Calculated properties

| crystal | symmetry | case | functional | remark | result | observed |
|---|---|---|---|---|---|---|
| (11-20) intermetallic Fe3CoPtNi surface | P3m1, trigonal | 4.0 Å slab | DFT-LDA | - | surface energy 2.52 J/m² | - |
| gallium aluminum arsenide Ga3Al2As5 | R3m, rhombohedral | (11-20) slab, 4.1 Å slab | PBE+D3(BJ) | - | calculated band gap 1.81 eV | Al0.40Ga0.60As (alloy, F-43m): band gap = 1.92 eV (film, 296 K, band-edge photoluminescence peak energy, composition by AES) |
| zirconium titanium oxide ZrTi3O8 | I-42m, tetragonal | - | DFT-LDA | - | volume 9.8 Å³ per atom | - |
| Sn3S2Se4 | C2/m, monoclinic | - | SevenNet-0+D3(BJ) (machine-learned potential) | - | bulk modulus 32 GPa | - |
| InCl | Cmcm | neutral H interstitial, 24-atom cell, In-rich | DFT (PBEsol) | - | defect formation energy 1.38 eV | - |
| LiSbTe2 | P-3m1 | neutral Sb-on-Te antisite, 36-atom cell, from the pure elements | DFT (PBEsol) | doubtful | defect formation energy 0.87 eV | - |
| RuRhAgAl | F-43m | Mn substituting for Ru, 1 in 8 | DFT (PBE) | - | density of states within about 0.4 eV of the Fermi level 1.003 states/eV per atom; spin polarisation near the Fermi level -0.83 %; net spin moment of the cell 4.622 μB; largest spin moment on one atom 3.756 μB | - |
| (101) intermetallic RbAu4In2 surface | I4/mcm, tetragonal | 15.1 Å slab | r²SCAN+SOC | - | work function 3.46 eV | - |
| GeSi5N8 | Pm, monoclinic | Si-site Al (Al(Si)) (site 4 of 5), 1/10 substitution | DFT (PBEsol) | doubtful: the moment doesn't fit the electron count, so bands are partly filled on this k-mesh | net spin moment of the cell 0.666 μB; largest spin moment on one atom 0.110 μB | - |
| Sc2Ge2S5 | - | 2D sheet | DFT (PBEsol) | - | ionization potential 5.94 eV | - |
| KAlGeO4 | P31c | V substituting for Ge, 1 in 6 | DFT (PBEsol) | - | net spin moment of the cell 1 μB; largest spin moment on one atom 0.898 μB | - |
| (11-20) Cd2SSe surface | R3m, rhombohedral | 8.4 Å slab | DFT (PBEsol) | - | calculated smallest direct gap 1.510 eV | - |
| (110) LiPS3 surface | C2/m, monoclinic | 16.9 Å slab | vdW-DF2 | - | electron affinity 4.44 eV | - |
| ruthenium iridium oxide RuIrO4 | P-42_1m, tetragonal | neutral Ir vacancy (V(Ir)), 24-atom supercell | DFT (PBEsol) | - | density of states within about 0.4 eV of the Fermi level 0.556 states/eV per atom | - |
| intermetallic AlNi | - | (110)-oriented slab, thickness ≈ 10 Å, Sn substituted for the outermost Al | DFT (PBE) | - | density of states within about 0.2 eV of the Fermi level 0.453 states/eV per atom | - |
| intermetallic Ni2AgSn | Fm-3m, cubic | Ni-site Li (Li(Ni)), 1/16 substitution | optB88-vdW | doubtful: it includes the strain energy of another functional's geometry | substitution energy -0.84 eV | - |